CuAu-ordered Ga0.5Al0.5N (space group P-4m2, #115)
functional: a model fitted to full electron-phonon transport (PBEsol, on bands fitted to HSE06's)
maximum n-type power factor (direction-averaged, from a model fitted to full matrix elements): 18 μW/(cm K²)

AgZn2GaSe4 (space group I-42m, #121)
functional: a model fitted to full electron-phonon transport (PBEsol, on bands fitted to HSE06's)
maximum n-type power factor (direction-averaged, from a model fitted to full matrix elements): 7.0 μW/(cm K²)

AlGeO3 (space group C2/m), carriers: electrons
functional: a model fitted to full electron-phonon transport (PBEsol, on bands fitted to HSE06's)
maximum n-type power factor (direction-averaged, from a model fitted to full matrix elements): 3.3 μW/(cm K²)

BaAs2O6 (space group P-31m, #162)
functional: a model fitted to full electron-phonon transport (PBEsol, on bands fitted to HSE06's)
maximum n-type power factor (direction-averaged, from a model fitted to full matrix elements): 2.2 μW/(cm K²)